Simulation summary

SrTe3 (space group #113) by GGA-PBEsol (remark: without LO-TO splitting) -> highest zone-center phonon 157 cm-1